First-principles data

| formula | symmetry | system | measured | functional | result |
|---|---|---|---|---|---|
| C | C2/m | -0.5% uniaxial strain along [100] | unstrained C (diamond, Fd-3m): refractive index 2.42 (average index) | HSE06+BSE | n(589 nm) with excitonic effects 2.453 |
| MnPtCu2 | P4/mmm, #123 | at a pressure of 7.5 GPa | - | DFT-PBEsol | unit-cell edge length a 3.691 angstrom; unit-cell edge length c 3.654 angstrom; mass per unit volume 12.58 g/cc; mean distance to the closest neighbouring atom 2.597 angstrom; shortest Mn–X distance (X in the first shell) 2.597 angstrom; distance from manganese to the furthest atom in its first coordination sphere 2.610 angstrom |
| Ti4RuCo4Ni | P4/mmm, #123 | (001) biaxial strain, ε = -0.75% | - | DFT-r2SCAN | DOS near EF (about ±0.2 eV) 0.899 states/eV per atom; strain energy Es 2.254 meV/atom; mean biaxial stress (tension positive) -3.178 GPa |
| VFeIrNi | Pmmm, #47 | (001) biaxial strain, ε = +0.5% | - | MACE-MPA-0 (machine-learned potential) | strain energy Es 0.657 meV/atom; mean biaxial stress (tension positive) 1.686 GPa |
| RhNiAl2 | Fm-3m, #225 | - | - | rSCAN | formation enthalpy -0.9 eV per atom |
| Ag2MnSnS4 | I-4, #82 | - | - | PET-OMat-S (machine-learned potential) | V/N 24 Å³ per atom |
| RuRhCo2Al4 | I4/mmm, #139 | (001) biaxial strain, ε = -0.75% | - | DFT-PBEsol | V/N 12 Å³ per atom |
| CaAgSb | P-6m2, #187 | - | - | DFT-r2SCAN | unit-cell edge length a 4.689 angstrom; unit-cell edge length c 12.31 angstrom; mass per unit volume 5.732 g/cc; mean distance to the closest neighbouring atom 2.923 angstrom |